Computed values

the reaction cyclo[C(C)CCHCHCH]* → CCHCHCHCC* on Ru(0001)
functional: optB88-vdW//rev-vdW-DF2
remark: not checked against measurements
reaction energy with each species adsorbed separately: -0.42 eV

reaction cyclo[C(CF3)CHC(CF3)OSiO]* → SiOC(CF3)(CHC(CF3)(O))* on Ir(211)
functional: RPBE//rev-vdW-DF2
remark: not checked against measurements
reaction energy with each species adsorbed separately: 0.08 eV